DFT results

Task: estimate the r2SCAN result for Ga₂Al₂Hf₃Sn₂O₁₆ (C2/m).
Answer: net magnetization 0.00 μB/atom

Task: estimate the r2SCAN+rVV10 result for NaSc₂PS₂ (P3̄m1).
Answer: net magnetization 0.00 μB/atom

Task: estimate the r2SCAN result for scheelite-type NaSmW₂O₈ (I4̄) (remark: 4f moments left out).
Answer: net magnetization 0.00 μB/atom

Task: estimate the r2SCAN+U result for CuPtO₂ (Pmmm).
Answer: net magnetization 0.17 μB/atom